Simulation summary

RuCuAl in P4/nmm, on the lattice of FeCuAl by DFT (r2SCAN) (remark: without LO-TO splitting) -> top zone-centre optical mode 363 cm^-1